Computed values

the aqueous oxidation of the Ge-H bond of GeH(SiH3)(OH)-H (a cluster model of SiGe) by H2O2, 3 further explicit waters, etchant at 1 mol/L, one-step oxidation; LC-ωPBE-D3(BJ)/SMD//B3LYP-D4 (remark: this method missed its lab check); complexation free energy at 25 °C (reactant complex minus separated reactants): 24.9 kJ mol⁻¹; free energy of activation relative to isolated reactants at 25 °C for germanium–oxygen and hydrogen–oxygen bond formation with germanium–hydrogen and oxygen–oxygen bond cleavage and transfer of 4 H: 186.9 kJ mol⁻¹; relative Gibbs energy of the post-reaction complex (25 °C, separated reactants as zero): -362.2 kJ mol⁻¹
cleavage of the Si-Si bond in the Si model cluster Si(OH)₃-SiH₃ by HO₂⁻ in aqueous solution with retention of the anion's O-O bond, 3 further explicit waters, etchant at 1 mol/L, associative path; r2SCAN-D4/SMD//B3LYP-D4 (remark: this method missed its lab check); complexation free energy at 25 °C (reactant complex minus separated reactants): -23.3 kJ mol⁻¹; Gibbs energy of activation Δ‡G for TS1 measured from the isolated reactants (formation of the Si-O bond, 25 °C): 13.6 kJ mol⁻¹; ΔG(INT1, adduct) at 25 °C relative to separated reactants: -3.8 kJ mol⁻¹; ΔG‡ of TS2 (Si–Si scission, 25 °C) measured from the separated reactants: 30.4 kJ mol⁻¹; G(INT2) − G(separated reactants) at 25 °C (bond broken, new group on the center): -10.5 kJ mol⁻¹; G(TS3, H transfer) − G(isolated reactants) at 25 °C: -12.3 kJ mol⁻¹
Si-Si scission by H2O(l) (Si model cluster: SiH₂(OH)-SiF₃), 3 further explicit waters, in pure water, associative path; PBE0-D3(BJ)/SMD//B3LYP-D4 (remark: this method missed its lab check); complexation free energy at 25 °C (reactant complex minus separated reactants): 13.8 kJ mol⁻¹; ΔG(INT1, adduct) at 25 °C relative to separated reactants: 30.6 kJ mol⁻¹; ΔG of the second intermediate vs. separated reactants (adduct, 25 °C): 47.8 kJ mol⁻¹; free-energy change for forming the third intermediate (cleaved bond, new group at the reaction centre) from the separated reactants at 25 °C: 39.7 kJ mol⁻¹; relative Gibbs energy of the post-reaction complex (25 °C, separated reactants as zero): -77.6 kJ mol⁻¹
the aqueous cleavage of the Si-O bond of Si(OH)2F-OSiH3 (a cluster model of SiO2) by H3PO4, 3 further explicit waters, etchant at 1 mol/L, associative path; LC-ωPBE-D3(BJ)/SMD//B3LYP-D4 (remark: this method missed its lab check); complexation free energy at 25 °C (reactant complex minus separated reactants): 17.5 kJ mol⁻¹; Gibbs energy of activation Δ‡G for TS1 measured from the isolated reactants (formation of the Si-O bond, 25 °C): 38.9 kJ mol⁻¹; Gibbs free energy of the intermediate (adduct) relative to the separated reactants at 25 °C: 30.7 kJ mol⁻¹; Gibbs free energy of TS2 (Si–O bond cleavage with H transfer) relative to the separated reactants at 25 °C: 69.2 kJ mol⁻¹; relative Gibbs energy of the post-reaction complex (25 °C, separated reactants as zero): 25.1 kJ mol⁻¹
aqueous cleavage of the Si-O bond of Si(C3H7)(OH)2-OSiH3 (a cluster model of a low-k film or a silane's monolayer) by HF, 3 further explicit waters, etchant at 1 mol/L, associative path; ωB97M-V/C-PCM//B3LYP-D4 (remark: this method missed its lab check); complexation free energy at 25 °C (reactant complex minus separated reactants): 24.1 kJ mol⁻¹; ΔG_TS1 referenced to the separate reactants (Si–F bond making and H transfer, T = 25 °C): 74.1 kJ mol⁻¹; ΔG(INT1, adduct) at 25 °C relative to separated reactants: 66.5 kJ mol⁻¹; ΔG of the second intermediate vs. separated reactants (adduct, 25 °C): 44.3 kJ mol⁻¹; relative Gibbs energy of the post-reaction complex (25 °C, separated reactants as zero): 10.8 kJ mol⁻¹
aqueous cleavage of the Si-H bond of Si(BH3⁻)(SiH3)(OH)-H (a cluster model of silicon with boron) by HF2⁻, 3 further explicit waters, etchant at 1 mol/L, direct path with no adduct; LC-ωPBE-D3(BJ)/SMD//B3LYP-D4 (remark: this method missed its lab check; continuum solvation is poor at so high a charge); complexation free energy at 25 °C (reactant complex minus separated reactants): 30.3 kJ mol⁻¹; ΔG‡ vs. separated reactants (Si–F formation, Si–H cleavage, H transfer, 25 °C): 102.6 kJ mol⁻¹; relative Gibbs energy of the post-reaction complex (25 °C, separated reactants as zero): -55.8 kJ mol⁻¹
Si–N bond cleavage by HF together with H₃O⁺ in the silicon nitride cluster model Si(NHSiH₃)₂F-NHSiH₃ in aqueous solution, 3 further explicit waters, etchant at 1 mol/L, its parts already together, associative path; PBE0-D3(BJ)/SMD//B3LYP-D4 (remark: this method missed its lab check); complexation free energy at 25 °C (reactant complex minus separated reactants): 19.0 kJ mol⁻¹; Gibbs energy of activation Δ‡G for TS1 measured from the isolated reactants (formation of the Si-F bond, 25 °C): 36.0 kJ mol⁻¹; ΔG(INT1, adduct) at 25 °C relative to separated reactants: -5.8 kJ mol⁻¹; ΔG of the second intermediate vs. separated reactants (adduct, 25 °C): -7.0 kJ mol⁻¹; G(TS2) − G(separated reactants) for H transfer at 25 °C: -6.8 kJ mol⁻¹; relative Gibbs energy of intermediate 3 (adduct, 25 °C, separated reactants = 0): -16.8 kJ mol⁻¹
the aqueous cleavage of the Si-N bond of Si(NH2)F2-NH2 (a cluster model of silicon nitride) by OH⁻, 3 further explicit waters, etchant at 1 mol/L, associative path; PBE0-D3(BJ)/SMD//B3LYP-D4 (remark: this method missed its lab check); complexation free energy at 25 °C (reactant complex minus separated reactants): 31.1 kJ mol⁻¹; ΔG_TS1 referenced to the separate reactants (Si–O bond making and H transfer, T = 25 °C): 43.9 kJ mol⁻¹; ΔG(INT1, adduct) at 25 °C relative to separated reactants: -33.8 kJ mol⁻¹; G(TS2) − G(separated reactants) for H transfer at 25 °C: -15.5 kJ mol⁻¹; ΔG of the second intermediate vs. separated reactants (adduct, 25 °C): -22.3 kJ mol⁻¹; TS3 free energy vs. free reactants (H transfer with Si-N bond rupture, 25 °C): -10.2 kJ mol⁻¹
oxidation of the Ge–Si bond in the SiGe cluster model GeH₂(OH)-SiH₃ by H₂O₂ in aqueous solution, 3 further explicit waters, etchant at 1 mol/L, multistep oxidation; LC-ωPBE-D3(BJ)/SMD//B3LYP-D4 (remark: this method missed its lab check); complexation free energy at 25 °C (reactant complex minus separated reactants): 24.1 kJ mol⁻¹; Gibbs activation energy ΔG‡ of TS1 measured from the separate reactants (2 H transfers with formation of the Si-O bond, 25 °C): 86.8 kJ mol⁻¹; ΔG of the pre-cleavage intermediate measured from the separated reactants at 25 °C: 78.4 kJ mol⁻¹; Gibbs energy of the second transition state relative to the separated reactants (Ge-O forms, Ge-Si breaks, O-O breaks and 2 H transfers, 25 °C): 125.0 kJ/mol; relative Gibbs energy of the post-reaction complex (25 °C, separated reactants as zero): -425.2 kJ mol⁻¹
the aqueous cleavage of the Si-C bond of SiF3-CH3 (a cluster model of a low-k organosilicate) by water, 4 further explicit waters, in pure water, associative path; ωB97M-V/C-PCM//B3LYP-D4 (remark: this method missed its lab check); complexation free energy at 25 °C (reactant complex minus separated reactants): 35.6 kJ mol⁻¹; Gibbs energy of activation Δ‡G for TS1 measured from the isolated reactants (formation of the Si-O bond, 25 °C): 47.3 kJ mol⁻¹; ΔG(INT1, adduct) at 25 °C relative to separated reactants: 37.5 kJ mol⁻¹; G(TS2) − G(separated reactants) for H transfer at 25 °C: 45.0 kJ mol⁻¹; ΔG of the second intermediate vs. separated reactants (adduct, 25 °C): 47.7 kJ mol⁻¹; Gibbs energy of the third transition state relative to the separated reactants (Si-C breaks and H transfer, 25 °C): 159.7 kJ/mol
hydrolysis of the Ge–H bond in the germanium cluster model GeH(GeH₃)₂–H in aqueous solution, 6 further explicit waters, in pure water, direct path with no adduct; r2SCAN-D4/SMD//B3LYP-D4 (remark: this method missed its lab check); complexation free energy at 25 °C (reactant complex minus separated reactants): 21.8 kJ mol⁻¹; ΔG‡ vs. separated reactants (Ge–O formation, Ge–H cleavage, H transfer, 25 °C): 176.1 kJ mol⁻¹; relative Gibbs energy of the post-reaction complex (25 °C, separated reactants as zero): 16.9 kJ mol⁻¹
aqueous cleavage of the Ga-O bond of Ga(OH)2(H2O)-OSn(OH)3 (a cluster model of an oxide of In, Ga, Zn or Sn, such as IGZO or ITO) by HF with H3O⁺, 3 further explicit waters, etchant at 1 mol/L, its parts already together, a path on which the metal first binds the new group; LC-ωPBE-D3(BJ)/SMD//B3LYP-D4 (remark: this method missed its lab check; includes the metal's uptake of water; the metal may hold too few waters; forms with a further bridge, which can be much lower, were left out); complexation free energy at 25 °C (reactant complex minus separated reactants): -50.7 kJ mol⁻¹; ΔG_TS1 referenced to the separate reactants (Ga–F bond making and H transfer, T = 25 °C): -34.0 kJ mol⁻¹; Gibbs free energy of the intermediate (bond intact, new non-water ligand on the metal) relative to the separated reactants at 25 °C: -78.6 kJ mol⁻¹; ΔG of TS2 vs. separated reactants (Ga–O cleavage, 25 °C): -52.6 kJ mol⁻¹; relative Gibbs energy of the post-reaction complex (25 °C, separated reactants as zero): -70.5 kJ mol⁻¹